Computed values

formula, system, functional, result
MoO2Br2···cyclo[OSiH2OSiH2] reactant complex leading to MoO2(OSiH2OSiH2Br)Br in the gas phase, singlet; second reactant: a molecular model of a siloxane ring of two Si; surface modeled: silica, ωB97X-D3(BJ), silicon–bromine distance for the bond that the reaction forms 3.04 Å; Mayer bond order of the Si–Br bond formed in the reaction 0.15
intermediate in the aqueous cleavage of the Si-Br bond of Si(SiH3)3-Br (a cluster model of silicon after a halogen's etch) by HF, "2 further explicit waters, etchant at 1 mol/L, associative path; at this point: adduct", B3LYP-D4/C-PCM, Si–Br(leaving group) distance 2.875 Å; silicon–fluorine distance in the new bond 1.753 Å; angle between the newly formed bond and the leaving-group bond 180 deg
gas-phase silyl group transfer between MoO2Br2 and Si2H6 producing MoO2(SiH3)Br and SiH3Br, -, ωB97X-D3(BJ), newly formed Si–Br bond distance in product 2 2.21 Å; Mayer bond index for the Si-Br bond formed in the second product 1.13; Hirshfeld atomic charge of Si in the second reaction product 0.31 e
ligand-exchange pathway from SiBr4 + AlH3 to SiHBr3 + AlH2Br in the gas phase, -, ωB97X-D3(BJ), "d(Si-Br) for the reacting bond of reactant 1 2.18 Å; Mayer bond order (MBO) of the reactive Si–Br bond in the first reactant 1.26; q(Si) (Hirshfeld, reactant 1) 0.25 e; length of the reacting Al–H bond in the second reactant 1.59 Å; Mayer bond order in reactant 2 of the Al–H bond involved in the reaction 0.95; Hirshfeld charge of the aluminum atom in the second reactant 0.49 e"